At the DFT (r2SCAN) level, a Se substitutional on S (SeS) in pyrite-type CdS2 in Pa-3, #205 (substituted fraction x = 1/16) shows a calculated widest gap near the Fermi level of 1.504 eV and a calculated gap between filled and empty levels of 1.504 eV.

At the HSE06@PBE level, magnesium orthosilicate in Fd-3m, #227 shows a calculated widest gap near the Fermi level of 6.956 eV and a calculated gap between filled and empty levels of 6.956 eV. Experimentally, Mg2SiO4 (forsterite, Pnma) has a band gap of 7.8 eV.

According to RPBE+D3+U, In2SeS in P-6m2, #187 has a calculated widest gap near the Fermi level of 0.597 eV and a calculated gap between filled and empty levels of 0.597 eV.

At the optB86b-vdW level, neutral antisite W on the Mo sublattice (WMo) (site 1 of 2) in Mo3WS8 in P-6m2, #187 (48-atom supercell) shows a calculated widest gap near the Fermi level of 0.866 eV and a calculated gap between filled and empty levels of 0.866 eV.

At the PBE+D3 level, AlInPAs in P3m1, #156 shows a calculated widest gap near the Fermi level of 0.724 eV and a calculated gap between filled and empty levels of 0.724 eV.

At the DFT (r2SCAN) level, hafnium oxide in Pbca, #61 shows a calculated widest gap near the Fermi level of 4.560 eV and a calculated gap between filled and empty levels of 4.560 eV. Measurements on HfO2 (phase not stated) find a band gap of 5.8 eV (approximate).

At the HSE06@PBE level, Ga3InS4 in P3m1, #156 shows a calculated widest gap near the Fermi level of 2.136 eV and a calculated gap between filled and empty levels of 2.136 eV.

According to DFT (PBE), a Na substitutional on K (NaK) (8-fold site) in TaK3O8 in I-42m, #121 (substituted fraction x = 1/6) has a calculated widest gap near the Fermi level of 2.782 eV and a calculated gap between filled and empty levels of 2.782 eV.

At the HSE06@PBE level, a neutral Cs-on-K antisite in CsKH2F4 in I422 (under +1.6% of biaxial strain in the (001) plane, 32-atom cell) shows a calculated widest gap near the Fermi level of 8.824 eV and a calculated gap between filled and empty levels of 8.824 eV.

According to hybrid DFT (HSE06), Cd2TiSnO6 in R3 has a calculated widest gap near the Fermi level of 3.768 eV and a calculated gap between filled and empty levels of 3.768 eV.

At the DFT (PBEsol) level, a Zn substitutional on In (ZnIn) in corundum-type indium oxide (substituted fraction x = 1/12) shows a calculated widest gap near the Fermi level of 0.980 eV and a calculated gap between filled and empty levels of 0.000 eV. Measurements on undoped In2O3 (corundum (α), R-3c) find an optical gap of 3.7 eV.

At the HSE06@PBE level, neutral antisite Sn on the Ge sublattice (SnGe) in SnGe2SiO8 in C2/m, #12 (36-atom supercell) shows a calculated widest gap near the Fermi level of 4.320 eV and a calculated gap between filled and empty levels of 4.320 eV.